{"formula": "C₁₃H₁₄MnNO₃", "sg": "C2, #5", "xc": "r2SCAN+rVV10", "computed VBM–CBM gap [eV]": 3.60}